Simulation summary

Compound, Symmetry, Method, Electron effective mass [electron masses]
CuMgZnAlTe4, #82, EV93, 0.17